[DFT-r2SCAN] SrNbGe3 (P6_3/mmc, No. 194): real part of the relative permittivity at 633 nm = 5.4, Im(ε) at 633 nm = 21
[DFT-r2SCAN] La4PdPt3 (Pmm2, No. 25): real part of the relative permittivity at 633 nm = 2.5, Im(ε) at 633 nm = 14
[DFT-r2SCAN] Sr2CaPd4As3 (P-4m2, No. 115): real part of the relative permittivity at 633 nm = 2.9, Im(ε) at 633 nm = 10
[DFT-r2SCAN] Ta3Mo8 (C2/m, No. 12): real part of the relative permittivity at 633 nm = -2.2, Im(ε) at 633 nm = 28